Simulation summary

crystal & symmetry & system & functional & work function Φ [eV] \\
\hline
Rh₂Si & Pnma & (112) face & r2SCAN meta-GGA & 4.70 \\